Simulation summary

[HSE06+D3(BJ)] interstitial H near the interface of amorphous Al2O3 on SnO(001), 0.0 Å into SnO from interface 1, bonded to 1 O in charge state +1 and to 1 Sn in charge state -1 (remark: one site in one model; one charge is only metastable; includes a wider rearrangement of the stack; the H stays a proton, with its electrons on the stack's own atoms; this method missed its lab check): trap energy ET − Ev in SnO band-edge reference, vertical transition 0 → +1 = 0.48 eV, relaxation energy after the vertical transition from charge 0 to +1 = 0.24 eV, total mass-weighted displacement, +1/0 = 5.0 amu^½ Å